DFT results

Compound & Symmetry & Method & Remark & Incompressibility [GPa] \\
\hline
Cu2ZnI4 & P-42m & GFN1-xTB (tight binding) & - & 25 \\
LaAu3Ge & Cm & PET-OMat-S (machine-learned potential) & - & 86 \\
Zr$_2$WTa$_3$ & R$\bar{3}$m & EAM (force field) & doubtful: it relaxed to a cell whose proportions differ from the given one's by over 8% & 157 \\
Mg$_7$In & P$\bar{6}$m2 & PET-MAD-S 1.6 (machine-learned potential) & - & 40 \\
VMo & Fd-3m & LDA & - & 252 \\
BaAg$_3$Si & I4mm & HSE06 & - & 56 \\
SrCaCuGa & R3m & PBEsol & - & 24 \\
TaNb$_5$Co$_2$ & I4/mmm & r2SCAN & - & 198 \\
Hf$_4$Mo & I4/m & MACE-MPA-0 (machine-learned potential) & - & 121 \\
Mn$_7$S$_3$Te$_4$ & Imm2 & PBEsol & not the ground state & 32 \\
AuRhCu2 & P4/mmm & HSE06 & doubtful: it relaxed to a cell whose proportions differ from the given one's by over 8% & 168 \\
PtAl$_4$ & R$\bar{3}$m & EAM (force field) & doubtful: it relaxed to a cell whose proportions differ from the given one's by over 8% & 101 \\
HfTiWSn & P4mm & PBEsol & - & 155 \\
Cu2CdSiSeTe3 & Cm & SevenNet-l3i5 (machine-learned potential) & - & 50 \\
Pd2Ga3 & P-3m1 & MACE-MPA-0 (machine-learned potential) & - & 102 \\
Zn$_4$Te$_3$Se & Amm2 & PET-OMAD-S (machine-learned potential) & doubtful: the cell is unstable against strain in DFT & 47 \\
HfVPt$_2$ & Imma & PET-OMAD-S (machine-learned potential) & - & 190 \\
TlCoF$_6$ & R$\bar{3}$ & PET-OMat-S (machine-learned potential) & - & 24 \\
Lu3ScTi2Co6 & Cm & MACE-MPA-0 (machine-learned potential) & - & 100 \\
Hf$_3$NbC$_4$ & P4/mmm & PET-MAD-S 1.6 (machine-learned potential) & - & 233 \\
Bi$_2$PbSnO$_6$ & R$\bar{3}$ & PET-MAD-S 1.6 (machine-learned potential) & - & 69 \\
Ga$_2$AlP$_2$As & I$\bar{4}$m2 & PET-OMat-S (machine-learned potential) & - & 72 \\
Zn$_2$Ge$_2$P$_3$Sb & C2 & PBEsol & - & 73 \\
In$_2$SbTe & P4/mmm & HSE06 & - & 53 \\